compound, case, functional, remark, result
wurtzite AlN with Zr on 6.25% of the cation sites and compensating vacancies on 2.08% of the cation sites, "(0001) film at +3% biaxial strain, one quasi-random Al44Zr3N48 cell, single domain", DFT-r2SCAN, not checked against measurements, C11 321 GPa; C12 102 GPa; C13 108 GPa; C33 237 GPa; C44 126 GPa
anion-doped polar o-HfO2 with 6.25% of the anion sites occupied by N and 3.12% of the O sites vacant as charge compensation, "at zero stress, Hf32O58N4 supercell without domain walls, tensor axes: 1 long axis, 3 along P (P = 0 in fluorite)", DFT-HSE06, not checked against measurements, C11 360 GPa; C22 437 GPa; C33 433 GPa; C23 140 GPa; C13 104 GPa; C12 138 GPa
"Al0.75Sc0.25N (wurtzite), Zr content 6.25% of cation sites, compensating cation vacancies 2.08% of cation sites", "(0001) thin film under 0% biaxial strain, one quasirandom Al32Sc12Zr3N48 supercell, monodomain state", DFT-PBEsol, not checked against measurements, C11 286 GPa; C12 150 GPa; C13 126 GPa; C33 193 GPa; C44 100 GPa
"Al0.75Sc0.25N (wurtzite), Hf content 6.25% of cation sites, compensating cation vacancies 2.08% of cation sites", "(0001) thin film under -3% biaxial strain, one quasirandom Al32Sc12Hf3N48 supercell, monodomain state", r²SCAN+rVV10, not checked against measurements, C11 329 GPa; C12 178 GPa; C13 134 GPa; C33 270 GPa; C44 84 GPa
wurtzite AlN co-doped with Zn (25% of cation sites) and Hf (25% of cation sites), "fully relaxed, single Al24Zn12Hf12N48 SQS, single domain", DFT (LDA), not checked against measurements, C11 285 GPa; C12 149 GPa; C13 135 GPa; C33 196 GPa; C44 85 GPa
polar orthorhombic (Pca21) HfO2 with Ba on 3.12% of the cation sites and compensating vacancies on 1.56% of the O sites, "(001) film at +3% biaxial strain, one quasi-random Hf31BaO63 cell, single domain, axis 1 the long one and 3 along the polarization as counted from fluorite", DFT (LDA), not checked against measurements, C11 209 GPa; C22 334 GPa; C33 326 GPa; C23 97 GPa; C13 61 GPa; C12 47 GPa
wurtzite-type AlN with boron substituted on 16.7% of the cation sites, "(0001) thin film under +1% biaxial strain, one quasirandom Al40B8N48 supercell, monodomain state", DFT-r2SCAN, not checked against measurements, C11 410 GPa; C12 130 GPa; C13 116 GPa; C33 381 GPa; C44 134 GPa
Pca2₁ ZrO2 with 6.25% Ge on the cation sites, "film orientation (001), biaxial strain -1%, alloy model: one Zr30Ge2O64 SQS, domain state: single, tensor axes: 1 = long axis, 3 = P direction from the fluorite reference", DFT (LDA), not checked against measurements, C11 392 GPa; C22 390 GPa; C33 399 GPa; C23 143 GPa; C13 131 GPa; C12 170 GPa
wurtzite Al0.75Sc0.25N co-doped with Mg (4.17% of cation sites) and Hf (4.17% of cation sites), "fully relaxed, single Al32Sc12Hf2Mg2N48 SQS, single domain", r²SCAN+rVV10, not checked against measurements, C11 314 GPa; C12 147 GPa; C13 131 GPa; C33 225 GPa; C44 102 GPa
polar orthorhombic (Pca21) ZrO2 with Cd on 3.12% of the cation sites and compensating vacancies on 1.56% of the O sites, "stress-free, one quasi-random Zr31CdO63 cell, single domain, axis 1 the long one and 3 along the polarization as counted from fluorite", r²SCAN+rVV10, not checked against measurements, C11 363 GPa; C22 370 GPa; C33 368 GPa; C23 125 GPa; C13 113 GPa; C12 144 GPa
wurtzite-type BeO with magnesium substituted on 8.33% of the cation sites, "fully relaxed, single Be44Mg4O48 SQS, single domain", DFT-HSE06, not checked against measurements, C11 411 GPa; C12 131 GPa; C13 106 GPa; C33 417 GPa; C44 133 GPa
"oxygen-deficient ferroelectric o-phase HfO2 (Pca2_1), uncompensated, O-site vacancy fraction 3.12%", "(001) layer strained 0% along both in-plane axes, Hf32O62 cell, single ferroelectric domain, long axis labeled 1, polarized along axis 3 relative to the fluorite structure", DFT (LDA), not checked against measurements, C11 421 GPa; C22 400 GPa; C33 365 GPa; C23 132 GPa; C13 131 GPa; C12 170 GPa